First-principles data

According to rSCAN, trigonal ZnPbPAs in P3m1 (remark: doubtful: it includes the strain energy of another functional's geometry) has a formation energy of -0.05 eV per atom.
At the DFT (LDA) level, monoclinic Ti₇PdSi₈ in Pm (remark: doubtful: it includes the strain energy of another functional's geometry) shows a formation energy of -0.75 eV per atom.
At the DFT (LDA) level, hexagonal PbZnBiBr in P6̄m2 (remark: doubtful: it includes the strain energy of another functional's geometry) shows a formation energy of -0.25 eV per atom.
According to DFT-PBEsol, rocksalt titanium nitride has a formation energy of -1.96 eV per atom. Experiment gives it a formation enthalpy of -336 kJ/mol (NaCl type, 298 K).